Computed values

orthorhombic Al3PAsSb (#44); PBEsol+D3(BJ) (remark: doubtful); m_e*: 0.33 mₑ
tetragonal PdRh (#123); LDA; N(E) within ~0.4 eV of E_F: 1.651 states/eV per atom
zinc-blende BN; PW91; calculated E_gap: 4.5 eV; vs measured: band gap 6.2 eV (cubic, indirect)
rock-salt LaTe (Fm-3m), -1.5% biaxial strain in the (111) plane; GGA-PBEsol; resistivity–mean free path product in the basal plane: 14.19 10⁻¹⁶ Ω m²; c-axis resistivity–mean free path product: 13.48 10⁻¹⁶ Ω m²; ΔE vs. the undeformed cell: 1.615 meV atom⁻¹; average in-plane stress (σ_xx + σ_yy)/2 (tensile > 0): -0.543 GPa